Relaxed structures from a DFT study of interstitial H near the interface of SiO2 on Si(001) (model 2)

They can include metastable forms and reference structures, such as a clean host or a free molecule. Learned potentials proposed many of the starting structures, and made any amorphous part.

A periodic cell (H7O84Si167, charge +1), relaxed in r2SCAN:
258
Lattice="12.1738 0 0 0 12.1738 0 0.0833 -0.0539 29.9199" pbc="T T T"
H 12.126 8.182 0.049
Si 9.067 6.955 0.198
Si 7.024 10.75 0.525
Si 4.106 5.249 0.656
O 7.85 7.939 0.652
Si 0.931 0.408 0.803
O 8.601 5.582 0.92
O 3.86 6.799 1.048
H 3.523 1.232 1.11
Si 10.059 3.01 1.077
Si 11.163 7.758 1.08
O 2.04 11.423 1.134
Si 4.909 1.761 1.207
Si 0.022 4.098 1.205
Si 10.905 11.644 1.245
Si 7.311 8.846 1.926
O 2.98 9.099 1.879
Si 6.143 0.054 2.198
Si 8.73 4.59 2.216
Si 1.129 2.334 2.283
Si 4.732 3.759 2.359
Si 3.535 7.649 2.403
Si 2.508 10.564 2.443
Si 9.916 1.15 2.468
Si 12.049 6.067 2.45
Si 10.989 9.656 2.453
Si 6.734 4.272 3.52
Si 5.583 8 3.493
Si 7.924 0.661 3.621
Si 9.027 9.188 3.607
Si 4.35 11.497 3.601
Si 2.951 3.003 3.666
Si 1.79 6.673 3.691
Si 10.268 5.456 3.807
Si 0.63 10.222 3.816
Si 11.642 1.811 3.86
Si 6.124 6.124 4.882
Si 3.671 1.162 4.961
Si 7.303 2.477 4.975
Si 2.386 4.835 5.037
Si 9.631 7.348 5.028
Si 4.933 9.713 5.002
Si 8.485 10.993 5.003
Si 10.966 3.653 5.143
Si 0.041 12.105 5.115
Si 1.216 8.428 5.154
Si 5.482 1.828 6.334
Si 4.285 5.477 6.293
Si 1.888 0.56 6.402
Si 9.105 3.032 6.411
Si 7.85 6.702 6.39
Si 11.493 7.883 6.415
Si 3.097 9.091 6.388
Si 6.698 10.358 6.39
Si 10.327 11.538 6.389
Si 0.611 4.267 6.471
Si 6.091 0.011 7.723
Si 9.73 1.191 7.748
Si 4.877 3.656 7.701
Si 8.494 4.87 7.75
Si 3.674 7.268 7.729
Si 1.242 2.394 7.755
Si 12.133 6.084 7.801
Si 7.273 8.529 7.754
Si 10.927 9.723 7.763
Si 2.476 10.917 7.759
Si 7.914 0.58 9.101
Si 11.577 1.774 9.103
Si 3.061 3.032 9.097
Si 6.682 4.245 9.111
Si 10.311 5.458 9.14
Si 1.824 6.71 9.101
Si 5.458 7.915 9.117
Si 9.102 9.118 9.112
Si 0.612 10.323 9.093
Si 4.287 11.571 9.102
Si 10.931 3.593 10.449
Si 2.433 4.868 10.434
Si 3.661 1.2 10.477
Si 7.286 2.388 10.456
Si 6.098 6.097 10.46
Si 9.716 7.313 10.476
Si 1.215 8.527 10.487
Si 4.867 9.758 10.471
Si 8.524 10.944 10.48
Si 12.179 12.121 10.487
Si 1.851 0.534 11.845
Si 9.111 2.957 11.811
Si 0.593 4.251 11.765
Si 4.261 5.487 11.789
Si 7.903 6.729 11.843
Si 11.534 7.937 11.838
Si 3.037 9.185 11.836
Si 6.691 10.366 11.826
Si 5.479 1.78 11.857
Si 10.359 11.503 11.866
Si 1.189 2.408 13.094
Si 8.492 4.824 13.086
Si 12.094 6.058 13.111
Si 3.703 7.344 13.11
Si 9.706 1.135 13.211
Si 4.93 3.682 13.154
Si 7.348 8.603 13.207
Si 10.972 9.717 13.315
Si 2.42 10.924 13.338
Si 6.037 12.117 13.258
Si 3.146 2.761 14.326
Si 1.782 6.792 14.303
Si 11.585 1.788 14.474
Si 6.749 4.257 14.544
Si 10.256 5.43 14.467
Si 5.518 7.955 14.5
Si 7.87 0.507 14.599
Si 9.126 9.172 14.695
Si 4.275 11.439 14.728
Si 0.587 10.344 14.764
H 2.726 3.775 15.501
Si 10.963 3.615 15.786
Si 6.362 6.208 15.802
Si 7.409 2.43 15.857
Si 2.448 5.297 15.893
Si 9.393 7.127 15.859
Si 12.136 0.132 16.035
Si 3.687 1.186 15.971
Si 1.15 8.341 15.972
Si 4.875 9.55 16.119
Si 8.483 10.979 16.165
O 7.864 6.66 16.43
Si 0.518 4.545 17.054
Si 4.289 6.089 17.111
Si 11.442 7.327 17.136
Si 5.573 1.971 17.19
Si 9.352 2.6 17.205
Si 10.092 0.262 17.277
Si 1.779 0.926 17.339
Si 3.206 8.252 17.313
Si 6.75 9.952 17.559
O 11.989 5.886 17.713
O 5.274 3.325 18.04
O 6.01 0.844 18.261
H 2.158 12.002 18.263
Si 1.444 3.012 18.532
O 11.315 8.253 18.453
O 9.132 3.382 18.651
Si 4.272 4.396 18.721
O 2.978 8.566 18.906
O 2.874 3.632 19.036
Si 6.015 11.602 19.036
Si 7.293 8.365 19.348
O 9.798 10.191 19.281
O 8.848 7.817 19.384
O 6.26 7.099 19.486
Si 10.45 11.664 19.455
Si 10.223 8.669 19.554
O 4.519 11.36 19.62
O 0.471 2.878 19.813
O 12.028 11.658 19.875
O 4.903 4.906 20.114
Si 8.894 3.224 20.256
O 7.06 11.706 20.272
O 7.864 2.005 20.495
Si 2.937 8.332 20.517
H 7.089 9.176 20.57
O 9.631 0.129 20.698
Si 5.389 6.352 20.658
O 2.309 0.008 20.789
O 1.443 7.902 20.947
Si 8.089 0.502 21.05
O 10.305 2.888 20.965
O 8.244 4.52 20.979
O 4.069 7.25 20.964
O 10.976 8.621 20.965
Si 3.647 11.27 20.98
Si 11.883 2.721 21.228
O 3.259 9.729 21.24
Si 0.737 12.072 21.188
Si 12.196 7.877 21.728
O 0.142 1.272 21.793
O 11.73 6.334 21.787
O 6.317 6.012 21.944
O 4.551 11.752 22.216
O 0.135 3.819 22.31
Si 7.347 4.801 22.319
O 0.661 10.928 22.295
H 7.883 0.393 22.494
O 6.591 3.427 22.753
Si 12.024 5.264 22.952
O 0.099 8.594 23.187
O 8.26 5.238 23.585
Si 12.22 10.173 23.57
O 1.169 5.778 23.705
Si 4.593 0.023 23.768
O 4.961 1.588 23.756
O 10.713 10.732 23.781
O 10.828 5.295 24.017
Si 6.118 2.646 24.099
O 3.134 11.913 24.409
Si 9.437 4.787 24.615
O 5.707 11.402 24.608
O 9.551 3.172 24.711
O 7.337 1.844 24.818
O 8.204 10.648 24.753
O 6.325 8.883 24.939
O 0.968 10.465 24.873
O 3.248 5.212 25.009
O 5.616 6.356 24.951
Si 9.727 11.092 25.016
O 5.508 3.748 25.098
O 9.676 0.535 25.216
Si 1.664 5.399 25.182
Si 6.726 10.396 25.334
Si 8.842 1.911 25.429
Si 4.754 5.102 25.502
Si 2.389 10.969 25.484
O 0.982 3.973 25.594
Si 6.057 7.606 25.875
O 3.327 9.707 25.868
O 9.215 5.452 26.075
O 1.287 6.618 26.184
O 10.302 10.174 26.214
O 2.92 2.453 26.543
O 7.394 7.251 26.711
O 0.455 1.553 26.804
Si 1.384 2.906 26.754
O 4.869 7.912 26.928
O 2.149 11.746 26.877
O 8.775 2.231 27.009
O 6.671 10.546 26.965
O 4.734 5.171 27.119
H 3.63 2.642 27.167
Si 8.286 6.027 27.268
Si 3.737 8.998 27.275
O 12.021 8.5 27.483
Si 1.097 7.431 27.575
Si 11.127 9.87 27.559
Si 0.9 0.228 27.659
O 7.311 4.819 27.758
O 12.001 11.209 27.841
O 2.43 8.298 27.916
O 5.436 2.922 28.071
O 1.147 3.69 28.132
Si 5.777 4.515 28.149
O 5.503 0.299 28.253
O 4.417 10.059 28.309
Si 5.831 10.872 28.341
O 9.282 0.148 28.481
Si 8.878 1.718 28.522
O 9.161 6.595 28.513
O 0.924 6.28 28.721
O 10.004 9.78 28.752
Si 5.866 1.678 29.03
O 1.27 0.742 29.155
O 7.46 1.819 29.288
Si 1.313 4.788 29.283
O 9.881 2.643 29.388
O 5.497 5.125 29.611
Si 9.39 11.09 29.568
O 2.883 4.718 29.742

A periodic cell (H7O84Si167, net moment 1 μB), relaxed in r2SCAN:
258
Lattice="12.1738 0 0 0 12.1738 0 0.0833 -0.0539 29.9199" pbc="T T T"
H 12.128 8.186 0.039
Si 9.073 6.951 0.188
Si 7.034 10.749 0.531
Si 4.107 5.246 0.649
O 7.856 7.934 0.645
Si 0.938 0.413 0.805
O 8.612 5.576 0.906
O 3.86 6.797 1.038
H 3.531 1.23 1.1
Si 10.066 3.01 1.079
Si 11.168 7.758 1.072
O 2.046 11.423 1.123
Si 4.916 1.76 1.203
Si 0.029 4.096 1.203
Si 10.914 11.648 1.245
Si 7.321 8.841 1.924
O 2.987 9.099 1.866
Si 6.15 0.055 2.2
Si 8.738 4.594 2.213
Si 1.139 2.336 2.284
Si 4.739 3.758 2.353
Si 12.059 6.069 2.444
Si 3.541 7.649 2.395
Si 10.996 9.656 2.447
Si 2.515 10.564 2.435
Si 9.923 1.152 2.469
Si 6.742 4.276 3.513
Si 5.589 7.998 3.487
Si 7.932 0.662 3.623
Si 9.036 9.188 3.603
Si 4.354 11.496 3.598
Si 2.961 3.005 3.666
Si 1.798 6.675 3.688
Si 10.278 5.459 3.802
Si 0.638 10.222 3.811
Si 11.652 1.811 3.86
Si 6.13 6.124 4.879
Si 3.679 1.162 4.962
Si 7.312 2.484 4.97
Si 2.393 4.837 5.037
Si 9.642 7.349 5.026
Si 4.939 9.712 4.997
Si 8.495 10.991 5.002
Si 10.978 3.655 5.139
Si 0.051 12.104 5.114
Si 1.222 8.429 5.151
Si 5.491 1.837 6.328
Si 4.292 5.477 6.294
Si 1.894 0.56 6.406
Si 9.12 3.031 6.404
Si 7.859 6.7 6.384
Si 11.502 7.884 6.417
Si 3.103 9.092 6.386
Si 6.705 10.356 6.385
Si 10.339 11.536 6.391
Si 0.62 4.268 6.472
Si 6.103 0.019 7.706
Si 9.742 1.192 7.746
Si 4.881 3.657 7.703
Si 8.51 4.868 7.738
Si 3.681 7.27 7.727
Si 7.278 8.525 7.748
Si 1.25 2.395 7.76
Si 12.142 6.086 7.804
Si 10.939 9.721 7.769
Si 2.485 10.916 7.761
Si 7.922 0.578 9.091
Si 11.584 1.774 9.11
Si 3.064 3.033 9.11
Si 6.701 4.242 9.093
Si 10.318 5.457 9.141
Si 1.833 6.713 9.104
Si 5.463 7.915 9.113
Si 9.105 9.112 9.108
Si 0.623 10.322 9.106
Si 4.304 11.587 9.085
Si 7.284 2.381 10.44
Si 2.424 4.873 10.445
Si 6.104 6.09 10.445
Si 3.661 1.193 10.483
Si 10.935 3.596 10.456
Si 9.719 7.31 10.478
Si 1.224 8.521 10.502
Si 4.891 9.776 10.45
Si 8.528 10.939 10.474
Si 12.191 12.123 10.499
Si 5.484 1.78 11.848
Si 9.101 2.949 11.799
Si 0.589 4.247 11.787
Si 4.288 5.438 11.773
Si 7.898 6.725 11.841
Si 11.535 7.939 11.847
Si 3.064 9.228 11.807
Si 6.704 10.362 11.831
Si 1.851 0.544 11.869
Si 10.361 11.489 11.86
Si 4.022 7.435 12.907
Si 1.228 2.425 13.119
Si 8.435 4.798 13.071
Si 11.999 6.037 13.119
Si 9.696 1.12 13.192
Si 4.881 3.633 13.164
Si 7.394 8.61 13.218
Si 6.032 12.118 13.245
Si 10.983 9.712 13.326
Si 2.416 10.918 13.358
H 2.577 7.347 13.765
Si 11.58 1.78 14.427
Si 3.052 3.029 14.474
Si 6.695 4.255 14.524
Si 10.186 5.386 14.451
Si 5.582 7.991 14.519
Si 7.862 0.504 14.588
Si 1.425 6.684 14.632
Si 9.161 9.153 14.721
Si 4.259 11.507 14.729
Si 0.577 10.319 14.79
Si 10.945 3.579 15.748
Si 2.527 4.963 15.682
Si 7.386 2.433 15.837
Si 6.324 6.196 15.816
Si 3.654 1.283 15.949
Si 9.369 7.077 15.876
Si 12.132 0.137 15.995
Si 4.815 9.577 16.098
Si 0.989 8.387 16.187
Si 8.482 10.973 16.155
O 7.836 6.632 16.449
Si 0.594 4.428 16.927
Si 4.186 6.046 17.013
Si 10.088 0.283 17.23
Si 5.553 1.998 17.186
Si 9.337 2.593 17.17
Si 1.788 0.868 17.328
Si 11.346 7.182 17.286
Si 3.171 8.229 17.302
Si 6.697 9.979 17.522
O 12.12 5.779 17.613
O 5.311 3.371 18.028
H 2.168 11.9 18.199
O 6.001 0.898 18.288
Si 1.451 2.949 18.485
O 9.137 3.355 18.636
Si 4.239 4.402 18.67
O 10.929 7.591 18.795
O 3.047 8.543 18.916
O 10.255 10.088 18.947
O 2.881 3.571 18.99
Si 5.999 11.628 18.998
Si 10.585 11.626 19.341
Si 7.043 8.514 19.449
O 6.232 7.086 19.485
O 4.519 11.388 19.62
Si 10.158 8.666 19.689
O 0.483 2.885 19.782
O 12.129 11.784 19.848
O 8.606 8.259 19.854
O 4.822 4.922 20.086
Si 8.918 3.161 20.233
O 7.073 11.648 20.218
O 7.955 1.894 20.483
Si 2.951 8.344 20.523
Si 5.353 6.338 20.649
H 6.424 9.277 20.556
O 9.658 12.05 20.609
O 2.369 0.069 20.849
O 10.327 2.833 20.949
O 1.435 7.949 20.933
Si 8.161 0.374 20.993
O 8.244 4.447 20.957
O 4.062 7.26 21.021
Si 3.679 11.286 20.991
O 10.992 8.795 21.06
Si 0.789 -0.027 21.201
Si 11.913 2.754 21.2
O 3.254 9.753 21.237
Si 12.206 7.967 21.749
O 0.205 1.341 21.83
O 11.691 6.44 21.812
O 6.302 5.957 21.913
O 0.123 3.908 22.24
O 4.607 11.719 22.233
Si 7.343 4.758 22.283
O 0.663 10.989 22.294
H 7.985 0.255 22.442
O 6.596 3.384 22.728
Si 12.005 5.327 22.928
O 0.174 8.65 23.221
O 8.25 5.209 23.553
Si 0.066 10.231 23.573
O 1.153 5.809 23.7
Si 4.616 0.013 23.775
O 4.963 1.582 23.764
O 10.72 10.755 23.781
O 10.815 5.308 24.002
Si 6.124 2.638 24.089
O 3.153 11.915 24.409
Si 9.426 4.787 24.592
O 5.722 11.413 24.646
O 9.559 3.174 24.708
O 7.341 1.846 24.822
O 8.216 10.643 24.764
O 5.609 6.363 24.941
O 6.325 8.888 24.942
O 0.962 10.541 24.892
O 3.244 5.213 24.984
Si 9.736 11.099 25.018
O 5.516 3.758 25.07
O 9.678 0.54 25.225
Si 1.661 5.408 25.166
Si 6.74 10.394 25.35
Si 8.846 1.917 25.43
Si 4.749 5.102 25.481
Si 2.399 10.996 25.496
O 0.977 3.982 25.578
Si 6.049 7.608 25.871
O 3.312 9.715 25.877
O 9.195 5.458 26.05
O 1.301 6.619 26.186
O 10.316 10.18 26.214
O 2.925 2.483 26.52
Si 1.384 2.918 26.739
O 7.381 7.252 26.713
O 0.464 1.559 26.797
O 4.858 7.912 26.92
O 2.181 11.776 26.892
O 8.782 2.241 27.01
O 6.692 10.529 26.982
O 4.729 5.162 27.099
H 3.625 2.633 27.165
Si 8.278 6.026 27.257
Si 3.735 9.003 27.279
O 12.028 8.502 27.478
Si 1.102 7.431 27.576
Si 11.141 9.876 27.558
Si 0.914 0.24 27.661
O 7.305 4.815 27.745
O 12.024 11.211 27.834
O 2.432 8.3 27.926
O 5.434 2.916 28.062
O 1.144 3.699 28.118
Si 5.77 4.51 28.134
O 5.518 0.294 28.249
O 4.425 10.059 28.31
Si 5.843 10.867 28.351
O 9.287 0.153 28.478
Si 8.884 1.724 28.521
O 9.159 6.59 28.5
O 0.924 6.28 28.72
O 10.018 9.789 28.749
Si 5.871 1.676 29.026
O 1.271 0.759 29.157
O 7.464 1.827 29.282
Si 1.313 4.785 29.28
O 9.888 2.647 29.387
O 5.492 5.125 29.594
Si 9.4 11.096 29.569
O 2.885 4.714 29.732

A periodic cell (H7O84Si167, net moment 1 μB), relaxed in r2SCAN:
258
Lattice="12.1738 0 0 0 12.1738 0 0.0833 -0.0539 29.9199" pbc="T T T"
H 12.124 8.184 0.044
Si 9.068 6.954 0.192
Si 7.024 10.749 0.526
O 7.85 7.936 0.647
Si 4.103 5.25 0.653
Si 0.929 0.411 0.804
O 8.605 5.578 0.909
O 3.857 6.801 1.042
H 3.521 1.235 1.1
Si 10.058 3.011 1.077
Si 11.163 7.759 1.077
O 2.037 11.423 1.125
Si 4.907 1.763 1.204
Si 0.021 4.1 1.204
Si 10.904 11.646 1.245
Si 7.313 8.844 1.925
O 2.982 9.102 1.87
Si 6.141 0.056 2.197
Si 8.731 4.595 2.215
Si 1.129 2.338 2.284
Si 4.732 3.761 2.355
Si 12.052 6.07 2.449
Si 3.536 7.652 2.4
Si 2.507 10.567 2.438
Si 9.915 1.153 2.468
Si 10.989 9.658 2.451
Si 6.735 4.278 3.517
Si 5.583 8.002 3.491
Si 7.923 0.664 3.621
Si 9.027 9.19 3.607
Si 4.345 11.501 3.598
Si 2.953 3.009 3.666
Si 1.792 6.679 3.691
Si 10.269 5.461 3.806
Si 0.631 10.225 3.814
Si 11.641 1.816 3.861
Si 6.125 6.128 4.882
Si 3.673 1.168 4.961
Si 7.305 2.484 4.972
Si 2.387 4.841 5.039
Si 9.634 7.351 5.03
Si 4.929 9.718 4.997
Si 8.485 10.996 5.003
Si 10.966 3.658 5.146
Si 0.044 12.11 5.115
Si 1.216 8.432 5.155
Si 5.484 1.838 6.332
Si 4.286 5.482 6.296
Si 1.89 0.567 6.404
Si 9.105 3.036 6.414
Si 7.852 6.704 6.391
Si 11.495 7.888 6.421
Si 3.098 9.096 6.39
Si 6.693 10.363 6.385
Si 10.33 11.544 6.389
Si 0.612 4.272 6.474
Si 6.096 0.022 7.717
Si 4.876 3.662 7.706
Si 3.673 7.273 7.733
Si 7.263 8.533 7.746
Si 9.738 1.197 7.752
Si 1.247 2.401 7.761
Si 8.495 4.873 7.758
Si 12.136 6.089 7.806
Si 10.931 9.732 7.765
Si 2.48 10.924 7.759
Si 7.919 0.586 9.098
Si 11.584 1.78 9.112
Si 3.064 3.039 9.108
Si 6.679 4.253 9.12
Si 10.315 5.459 9.145
Si 1.825 6.718 9.108
Si 5.457 7.916 9.122
Si 9.089 9.128 9.095
Si 0.618 10.332 9.097
Si 4.295 11.586 9.095
Si 2.435 4.877 10.447
Si 3.666 1.203 10.483
Si 7.287 2.389 10.455
Si 10.949 3.601 10.464
Si 6.081 6.098 10.478
Si 9.701 7.327 10.453
Si 1.218 8.537 10.492
Si 4.875 9.775 10.458
Si 8.526 10.946 10.477
Si 12.196 12.131 10.502
Si 9.117 2.958 11.804
Si 0.612 4.246 11.796
Si 4.255 5.468 11.825
Si 7.904 6.729 11.835
Si 11.517 7.954 11.815
Si 3.045 9.206 11.829
Si 6.698 10.363 11.826
Si 1.861 0.558 11.871
Si 5.487 1.779 11.858
Si 10.362 11.501 11.861
Si 1.256 2.429 13.145
Si 8.496 4.824 13.074
Si 12.068 6.085 13.08
Si 3.717 7.374 13.096
Si 9.708 1.132 13.198
Si 4.902 3.636 13.175
Si 7.357 8.596 13.206
Si 10.981 9.716 13.312
Si 2.427 10.93 13.342
Si 6.036 12.111 13.255
Si 1.643 7.185 14.112
Si 11.591 1.798 14.438
Si 3.128 2.903 14.509
Si 6.745 4.249 14.513
Si 10.258 5.43 14.457
Si 5.534 7.94 14.502
Si 7.87 0.506 14.591
H 2.231 5.628 14.597
Si 9.137 9.165 14.698
Si 4.28 11.441 14.739
Si 0.586 10.364 14.764
Si 7.397 2.433 15.84
Si 10.951 3.598 15.758
Si 2.635 4.76 15.8
Si 6.362 6.178 15.797
Si 9.397 7.111 15.864
Si 12.136 0.161 16.01
Si 3.691 1.183 15.981
Si 1.13 8.396 16.014
Si 4.873 9.529 16.108
Si 8.488 10.978 16.155
O 7.867 6.64 16.43
Si 0.598 4.445 16.935
Si 4.238 6.006 17.018
Si 11.475 7.268 17.133
Si 5.576 1.955 17.195
Si 9.341 2.597 17.181
Si 10.095 0.278 17.25
Si 1.791 0.879 17.342
Si 3.208 8.194 17.268
Si 6.749 9.938 17.543
O 12.162 5.844 17.562
O 5.288 3.291 18.083
H 2.113 11.914 18.239
O 6.088 0.836 18.25
Si 1.45 2.966 18.505
O 9.128 3.368 18.641
O 11.322 8.012 18.562
Si 4.254 4.372 18.698
O 3.003 8.488 18.877
O 2.866 3.599 19.045
Si 6.032 11.595 19.017
O 9.928 10.145 19.141
Si 7.265 8.377 19.356
Si 10.489 11.642 19.4
O 6.245 7.098 19.479
O 8.821 7.845 19.455
Si 10.238 8.629 19.564
O 4.526 11.4 19.6
O 0.455 2.881 19.782
O 12.058 11.671 19.861
O 4.866 4.916 20.091
Si 8.895 3.192 20.239
O 7.06 11.668 20.274
O 7.889 1.958 20.492
Si 2.94 8.319 20.49
Si 5.372 6.347 20.643
H 7.013 9.183 20.573
O 9.642 0.035 20.663
O 2.325 0.029 20.797
O 1.44 7.917 20.941
Si 8.115 0.45 21.031
O 10.302 2.862 20.96
O 8.238 4.487 20.965
O 4.067 7.253 20.99
O 10.97 8.673 20.994
Si 3.656 11.277 20.954
Si 11.886 2.727 21.2
O 3.257 9.736 21.179
Si 0.751 12.089 21.179
Si 12.196 7.905 21.725
O 0.158 1.289 21.787
O 11.715 6.366 21.787
O 6.307 5.988 21.924
O 4.555 11.722 22.212
O 0.128 3.841 22.274
Si 7.339 4.782 22.296
O 0.667 10.949 22.294
H 7.931 0.346 22.48
O 6.587 3.408 22.741
Si 12.012 5.277 22.931
O 0.118 8.61 23.192
O 8.249 5.224 23.567
Si 12.224 10.19 23.564
O 4.958 1.575 23.742
O 1.155 5.781 23.698
Si 4.594 0.009 23.755
O 10.714 10.74 23.778
O 10.817 5.29 24.001
Si 6.111 2.637 24.087
O 3.136 11.911 24.406
Si 9.426 4.784 24.598
O 5.707 11.398 24.608
O 9.543 3.169 24.707
O 7.326 1.843 24.821
O 8.204 10.639 24.75
O 5.613 6.351 24.945
O 6.319 8.879 24.935
O 0.962 10.484 24.876
O 3.239 5.219 25
Si 9.725 11.092 25.011
O 5.491 3.741 25.078
O 9.665 0.534 25.216
Si 1.654 5.402 25.173
Si 6.725 10.391 25.331
Si 8.833 1.91 25.427
Si 4.745 5.097 25.49
Si 2.388 10.975 25.483
O 0.976 3.975 25.589
Si 6.05 7.602 25.869
O 3.319 9.708 25.866
O 9.204 5.454 26.059
O 1.279 6.62 26.178
O 10.3 10.175 26.21
O 2.918 2.459 26.538
O 7.386 7.25 26.708
O 0.456 1.554 26.799
Si 1.381 2.909 26.75
O 4.86 7.907 26.919
O 2.154 11.753 26.878
O 8.772 2.232 27.007
O 6.671 10.539 26.963
O 4.729 5.162 27.107
H 3.627 2.646 27.163
Si 8.281 6.025 27.26
Si 3.733 8.997 27.272
O 12.017 8.502 27.479
Si 1.091 7.431 27.571
Si 11.125 9.873 27.556
Si 0.901 0.231 27.658
O 7.305 4.816 27.747
O 12.003 11.21 27.833
O 2.425 8.297 27.912
O 5.433 2.919 28.065
O 1.141 3.692 28.128
Si 5.771 4.512 28.141
O 5.506 0.296 28.248
O 4.417 10.056 28.303
Si 5.834 10.869 28.341
O 9.279 0.151 28.479
Si 8.875 1.72 28.521
O 9.157 6.593 28.504
O 0.919 6.279 28.715
O 10.003 9.785 28.748
Si 5.863 1.676 29.028
O 1.266 0.747 29.153
O 7.457 1.823 29.284
Si 1.309 4.787 29.282
O 9.879 2.647 29.385
O 5.492 5.128 29.6
Si 9.389 11.093 29.569
O 2.881 4.72 29.733
